Computed values

ordered Hf$_{0.5}$Zr$_{0.5}$O$_2$ in Pc, Sr incorporated on the Hf sublattice paired with W incorporated on the Hf sublattice, polar orthorhombic phase, Hf and Zr in alternate (001) planes, charge +1, spin 1/2, about C1 symmetry, nucleus: Zr with 7 O at 2.03 to 2.29 Å, 4.02 Å from the atom with the most spin
functional: r2SCAN on HSE06 geometries
remark: this charge is never the stable one; the isotropic part lacks core polarization; in a test radical the isotropic part was over 25% off the all-electron value
⁹¹Zr dipolar hyperfine term T (A∥ = a$_{iso}$ + 2T): -5.41 MHz

monoclinic ZrO$_2$, Ga incorporated on the Zr sublattice, charge +2, spin 3/2, about C1 symmetry, nucleus: Zr with 7 O at 2.02 to 2.29 Å, 2.29 Å from the atom with the most spin
functional: HSE06 hybrid DFT
remark: a lower, rearranged state exists; the isotropic part lacks core polarization
⁹¹Zr dipolar hyperfine term T (A∥ = a$_{iso}$ + 2T): -0.30 MHz